Compound; Symmetry; System; Theory; net spin magnetization summed over all Nb sites [electrons]; net spin magnetization summed over all O sites [electrons]; net spin magnetization summed over all Zr sites [electrons]
monoclinic ZrO2; P21/c; Nb at the Zr position, charge -1, spin 1, about C1 symmetry; HSE06 hybrid DFT; 1.47; 0.41; 0.12